First-principles data

monoclinic hafnium dioxide, titanium-for-hafnium substitution (Ti(Hf)), charge -1, spin 1/2, about C1 symmetry, nucleus: Ti with 7 O at 2.03 to 2.32 Å, part of the defect and with the most spin by DD-PBE0 on HSE06 geometries → atomic spin population (Voronoi partitioning) 0.901 electrons
elemental silicon (Si), magnesium substitutional (Mg(Si)), charge -1, spin 1/2, about C3v symmetry, nucleus: Si with 4 Si at 2.32 to 2.36 Å, 2.32 Å from the atom with the most spin, mean of 3 alike by HSE06 → atomic spin population (Voronoi partitioning) 0.021 electrons, integrated s spin density inside the atomic PAW sphere -0.001 electrons, l = 1 component of the spin population in the atom's PAW sphere 0.003 electrons, atomic d spin population ρd (PAW sphere) 0.004 electrons